Calculated properties

1. oxygen interstitial defect in amorphous In-Ga-Zn oxide of metal composition In:Ga:Zn = 2:1:2, at a site where it rests at charge 0 as a peroxide ion, with O bonded to Zn at 2.10 Å, In at 2.20 Å, In at 2.23 Å, and O bonded to In at 2.30 Å, In at 2.41 Å, In at 2.44 Å: HSE06 (remark: a learned potential made the glass; not checked against measurements, and a related check on crystals missed; the RPA puts such levels lower in energy; one site in one model) transition level below conduction band (0/-2) 0.91 eV